First-principles data

[r²SCAN] Cs6O (110) (#139): surface energy = 0.05 J/m²